When FeNiO2 in Fd-3m is calculated with r2SCAN meta-GGA (remark: not the ground state; doubtful: it includes the strain energy of another functional's geometry), the E − E(R-3m ordering) is 3.858 meV atom⁻¹.
When PdPt in Fd-3m, no. 227 is calculated with DFT (PBEsol) (remark: doubtful: it includes the strain energy of another functional's geometry), the E − E(R-3m ordering) is 0.915 meV atom⁻¹.
We ran DFT (PBEsol) on ordered PbS0.5Se0.5 in P4/mmm, no. 123 and found that its E − E(R-3m ordering) is 9.568 meV atom⁻¹.
When ordered PbSe0.5Te0.5 in Imma, no. 74 is calculated with GFN1-xTB (tight binding), the E − E(R-3m ordering) is 26.94 meV atom⁻¹.
We ran DFT (PBE) on L10 PdAu (remark: doubtful: it includes the strain energy of another functional's geometry) and found that its E − E(R-3m ordering) is -18.36 meV atom⁻¹.
We ran MACE-MPA-0 (machine-learned potential) on CoNi in Imma, no. 74 and found that its E − E(R-3m ordering) is -1.870 meV atom⁻¹.
We ran SevenNet-0 (machine-learned potential) on NiFe in Imma, no. 74 and found that its E − E(R-3m ordering) is -22.41 meV atom⁻¹.
When ordered Mg0.5Zn0.5Se in Imma, no. 74 is calculated with DFT-LDA, the E − E(R-3m ordering) is -4.982 meV atom⁻¹.
We ran PET-MAD-S 1.6 (machine-learned potential) on Ag2ClBr in P4/mmm and found that its E − E(R-3m ordering) is 4.025 meV atom⁻¹.
When PtCu in C2, no. 5 is calculated with PET-OMat-S (machine-learned potential), the E − E(R-3m ordering) is 60.09 meV atom⁻¹.
We ran DFT-LDA on Hf2CN in Imma, no. 74 (remark: doubtful: it includes the strain energy of another functional's geometry) and found that its E − E(R-3m ordering) is -1.690 meV atom⁻¹.
We ran WC on CoCu in Imma, no. 74 (remark: doubtful: it includes the strain energy of another functional's geometry) and found that its E − E(R-3m ordering) is 15.61 meV atom⁻¹.